Q: What does DFT-r2SCAN give for indium niobate in F-43m?
A: The energy of formation is -2.3 eV/atom.

Q: What does r2SCAN+SOC give for LiSb3Si2 in Imm2?
A: The density of states within about 0.2 eV of the Fermi level is 0.090 states/eV per atom.

Task: estimate the DFT-r2SCAN result for PbCd5Se6 in C2/m.
Answer: mean electron mass 0.22 m_e

Task: estimate the DFT-r2SCAN result for Ba4Sn2SeS7 in P1.
Answer: density 4.198 g/cm³, mean distance to the nearest neighbour 2.623 Å, lattice constant a 7.167 Å, lattice constant b 7.196 Å, lattice constant c 8.822 Å and mean distance from the Sn site to its 4 nearest neighbours 2.408 Å